- SrSc₂O₄ (Cmcm, #63), N_O defect: the study of a defect (r2SCAN, along one configuration coordinate) Huang–Rhys parameter S of the defect center 19.8, RT width of the acceptor PL band 0.67 eV
- uzonite (As₄S₅), Ge_As defect: the study of a defect (r2SCAN+rVV10, along one configuration coordinate) Huang–Rhys parameter S of the defect center 19.4, RT width of the acceptor PL band 0.41 eV
- Co₄GeC₁₃O₁₃ (P1̄, #2), B_C defect: the study of a defect (r2SCAN+rVV10, along one configuration coordinate) Huang–Rhys parameter S of the defect center 3.6, RT width of the acceptor PL band 0.48 eV
- zinc-blende AlAs (F-43m), Ge on As's site: the study of a defect (r2SCAN+rVV10, along one configuration coordinate) Huang–Rhys parameter S of the defect center 7.8, RT width of the acceptor PL band 0.32 eV